Within r²SCAN, BaY2Ag3 (P4/mmm) is found to have a formation energy of -0.28 eV/atom.

InGa3N2As2 (R3m) was studied in PET-OMat-S (machine-learned potential), where its formation energy equals 0.05 eV/atom.